Calculated properties

compound	symmetry	functional	result
Na2RbAs	Pmmn	r²SCAN+rVV10 shifted to the HSE06 gap	a-axis refractive index at 589 nm 2.81; refractive index for 589 nm light polarised parallel to the b-axis 2.86; c-axis refractive index at 589 nm 3.10
TiInCoTe3	P2_1/m	r²SCAN+rVV10 shifted to the HSE06 gap	principal refractive index at 589 nm (axis inclined 13° to c) 3.54; refractive index for 589 nm light polarised at an angle of 13° to the b-axis 4.17; refractive index along a* (λ = 589 nm) 4.13
InLi2SbBr6	R-3	r²SCAN+rVV10 shifted to the HSE06 gap	RI at 589 nm (polarization ⊥ c) 2.37; c-axis refractive index at 589 nm 2.45
seligmannite (CuPbAsS3)	-	r²SCAN shifted to the HSE06 gap+SOC	a-axis refractive index at 589 nm 3.33; refractive index for 589 nm light polarised parallel to the b-axis 3.51; c-axis refractive index at 589 nm 3.37
PdCaLiF6	P4_2nm	r²SCAN shifted to the HSE06 gap	RI at 589 nm (polarization ⊥ c) 1.61; c-axis refractive index at 589 nm 1.65
Ba5Sb4	Cmce	r²SCAN+rVV10 shifted to the HSE06 gap	a-axis refractive index at 589 nm 4.17; refractive index for 589 nm light polarised parallel to the b-axis 4.03; c-axis refractive index at 589 nm 4.58
NpCuTlTe3	Cmcm	r²SCAN+rVV10 shifted to the HSE06 gap	a-axis refractive index at 589 nm 3.45; refractive index for 589 nm light polarised parallel to the b-axis 3.23; c-axis refractive index at 589 nm 3.36
C16H22N8O	C2	r²SCAN+rVV10 shifted to the HSE06 gap	refractive index for 589 nm light polarised parallel to the b-axis 1.57; principal refractive index at 589 nm (axis inclined 31° to c) 1.86; real part of the refractive index at 589 nm with the electric field 59° off the a axis 1.97
Cr2K4O7	C2	r²SCAN+U shifted to the HSE06 gap	refractive index for 589 nm light polarised at an angle of 17° to the b-axis 1.88; real part of the refractive index at 589 nm with the electric field 40° off the a axis 1.88; principal refractive index at 589 nm (axis inclined 49° to c) 2.86
PuRbGeS4	P-1	r²SCAN+rVV10 shifted to the HSE06 gap	principal refractive index at 589 nm (axis inclined 28° to c) 2.11; refractive index for 589 nm light polarised at an angle of 17° to the b-axis 2.20; real part of the refractive index at 589 nm with the electric field 5° off the a axis 2.25
Cd2HgSe3	Cc	r²SCAN+rVV10 shifted to the HSE06 gap	real part of the refractive index at 589 nm with the electric field 3° off the a axis 2.81; refractive index for 589 nm light polarised parallel to the b-axis 2.81; refractive index at 589 nm approximately along c* 2.83
CrSc2Tl3Se6	C2/m	r²SCAN+rVV10 shifted to the HSE06 gap	a-axis refractive index at 589 nm 3.40; refractive index for 589 nm light polarised parallel to the b-axis 3.40; RI (λ = 589 nm, ⊥ ab plane) 3.71
MgLi2Br4	Cmmm	r²SCAN shifted to the HSE06 gap	a-axis refractive index at 589 nm 1.84; refractive index for 589 nm light polarised parallel to the b-axis 1.84; c-axis refractive index at 589 nm 1.85
C23H27BrO4	P1	r²SCAN+rVV10 shifted to the HSE06 gap	principal refractive index at 589 nm (axis inclined 59° to c) 1.59; principal refractive index at 589 nm (axis inclined 48° to c) 1.71; refractive index for 589 nm light polarised at an angle of 30° to the b-axis 1.81
Ba2PoF8	Imm2	r²SCAN shifted to the HSE06 gap	a-axis refractive index at 589 nm 1.70; refractive index for 589 nm light polarised parallel to the b-axis 1.72; c-axis refractive index at 589 nm 1.66
Na4Ti5O12	C2/m	r²SCAN shifted to the HSE06 gap	principal refractive index at 589 nm (axis inclined 32° to c) 1.99; real part of the refractive index at 589 nm with the electric field 27° off the a axis 2.09; refractive index for 589 nm light polarised parallel to the b-axis 2.17